Computed values

Ru(C2H5)(CO)2* → Ru(C2H5)(CO)* + CO* on Ru(0001) was studied in harmonic transition-state theory on optB88-vdW//rev-vdW-DF2 (remark: the same calculation in rev-vdW-DF2 missed its lab check on barriers), where its 200 °C forward rate constant, log10(k/s⁻¹) equals 10.3, its 300 °C forward rate constant, log10(k/s⁻¹) equals 10.7, its 400 °C forward rate constant, log10(k/s⁻¹) equals 11.0 and its log₁₀(k_−1/s⁻¹), reverse step, per site with θ = 1 for each reacting adsorbate, T = 300 °C equals 10.0.
the surface reaction NH3_ads → NH2_ads + H_ads on Mo(110) with 1.1 × 10¹⁴ cm⁻² of preadsorbed C6H6 (1.75 nm² cell) was studied in harmonic transition-state theory on r²SCAN+rVV10//rev-vdW-DF2 (remark: the same calculation in rev-vdW-DF2 missed its lab check on clean surfaces' barriers), where its 200 °C forward rate constant, log10(k/s⁻¹) equals 5.6, its 300 °C forward rate constant, log10(k/s⁻¹) equals 6.7, its 400 °C forward rate constant, log10(k/s⁻¹) equals 7.6 and its log₁₀(k_−1/s⁻¹), reverse step, per site with θ = 1 for each reacting adsorbate, T = 300 °C equals -1.8.